{"compound": "surface reaction CHNH2_ads → CNH2_ads + H_ads on CoSi(100), Co/Si termination", "method": "optB88-vdW//rev-vdW-DF2", "remark": "the same calculation in rev-vdW-DF2 missed its lab check", "activation barrier from the adsorbed reactant [eV]": 0.93}
{"compound": "InGaZnO4 (amorphous, quench rate = 3 K/ps)", "system": "Ga atom (bonded to 4 O at 1.81 to 1.89 Å), quenched sample no. 2, free of defects", "method": "DFT (r2SCAN)", "remark": "such values missed their lab check; a learned potential made the glass", "quadrupole coupling C_Q of ⁷¹Ga [MHz]": 9.0, "field-gradient asymmetry η": 0.86}
{"compound": "HCOOH(a) → HCOO(a) + H(a) on the Mo(110) surface with a preadsorbed bromine density of 5.3 atoms/nm²", "system": "supercell area of 1.12 nm²", "method": "harmonic transition-state theory on RPBE//rev-vdW-DF2", "remark": "the layer rearranges into a higher form than its reference, and a lower one may exist", "log10 of the backward rate constant in s⁻¹ (300 °C, per site at unit coverages)": 1.4}
{"compound": "In-Ga-Zn oxide (amorphous, 5:1:3 metal atomic ratio)", "system": "O atom (bonded to 1 In and 3 Zn; 2.58 Å from the defect) at interstitial H (charge -1; as H on metal; nearest metals Zn at 1.7 Å, In at 1.9 Å, In at 2.9 Å, Zn at 3.1 Å and In at 3.5 Å)", "method": "HSE06 on r2SCAN geometries", "remark": "such values missed their lab check; a learned potential made the glass; usually not the lowest form at this charge; includes a lasting rearrangement of the glass", "quadrupole coupling C_Q of ¹⁷O [MHz]": -2.88}